BaMgF4 (Cmcm) by DFT-r2SCAN → percent change of axes for 1 percent of volume (a) 0.24, percent change of axes for 1 percent of volume (b) 0.56, percent change of axes for 1 percent of volume (c) 0.20